{"formula": "CaYAuTe3", "sg": "P21/m", "case": "(10-1) surface, ending in Ca over Te, from the bulk band edges", "xc": "HSE06", "ionization energy [eV]": 4.04}
{"formula": "(010)-oriented MgTi₁₁O₂₀ surface", "sg": "Cm", "case": "top layer Ti₂O₂, then 2 O, from the bulk band edges", "xc": "r²SCAN+U", "ionization energy [eV]": 2.47}
{"formula": "(011)-oriented La₃Gd₅O₁₂ surface", "sg": "I2₁2₁2₁", "case": "top layer GdO₂, then O and 2 La, from the bulk band edges", "xc": "HSE06", "ionization energy [eV]": 5.29}
{"formula": "(0001)-oriented CaCl₂·6H₂O surface", "sg": "P321", "case": "top layer 3 H, then 3 O, from the bulk band edges", "xc": "r²SCAN+rVV10", "ionization energy [eV]": 7.65}
{"formula": "mawbyite (PbFe₂(AsO₄)₂(OH)₂)", "case": "(20-1) surface plane, top layer half a layer of PbFe₂, then 2 O, from the bulk band edges", "xc": "HSE06", "ionization energy [eV]": 7.97}
{"formula": "(001)-oriented Bi₃AsS₆ surface", "sg": "P2₁/m", "case": "top layer S, then Bi, from the bulk band edges", "xc": "HSE06", "ionization energy [eV]": 5.69}
{"formula": "barium magnesium niobium oxide (Ba₃MgNb₂O₉)", "sg": "P-3m1", "case": "(10-10) surface plane, top layer half a layer of BaMgO, then 2 O, from the bulk band edges", "xc": "r²SCAN", "ionization energy [eV]": 4.89}
{"formula": "gallium(III) arsenate (GaAsO₄)", "sg": "C222₁", "case": "(011) surface plane, top layer half a layer of O, then O, from the bulk band edges", "xc": "HSE06", "ionization energy [eV]": 10.46}
{"formula": "Mg4P6ON12", "sg": "I-43m", "case": "(100) surface, ending in half a plane of P over Mg2N4, from the bulk band edges", "xc": "r²SCAN", "ionization energy [eV]": 6.52}
{"formula": "(001)-oriented KSi₂P₃ surface", "sg": "C2/c", "case": "top layer P, then K, from the bulk band edges", "xc": "r²SCAN", "ionization energy [eV]": 4.48}
{"formula": "BaBi2Ta2O9", "sg": "I4/mmm", "case": "(101) surface, ending in half a plane of O over TaO, O and O, from the bulk band edges", "xc": "HSE06", "ionization energy [eV]": 6.92}
{"formula": "(011)-oriented C₈H₇NdO₉ surface", "sg": "P-1", "case": "top layer H, then half a layer of H and O, from the bulk band edges", "xc": "r²SCAN+rVV10", "remark": "4f levels left out", "ionization energy [eV]": 6.59}
{"formula": "PZT 75/25 (Pb₄Zr₃TiO₁₂)", "sg": "I4mm", "case": "(100) surface plane, top layer Zr₃TiO₈, then Pb₄O₄, from the bulk band edges", "xc": "HSE06", "ionization energy [eV]": 6.00}
{"formula": "(110)-oriented Ag₃FeF₈ surface", "sg": "P1", "case": "top layer 2 F, then F and F, from the bulk band edges", "xc": "r²SCAN", "ionization energy [eV]": 8.31}
{"formula": "(001)-oriented MnTiVSe₂S₂ surface", "sg": "Cm", "case": "top layer Se, then TiS, from the bulk band edges", "xc": "HSE06", "ionization energy [eV]": 5.25}
{"formula": "Sr3CaCu4O8", "sg": "Pmmm", "case": "(111) surface, ending in CuO over SrO, CuO and CaO, from the bulk band edges", "xc": "r²SCAN", "ionization energy [eV]": 4.80}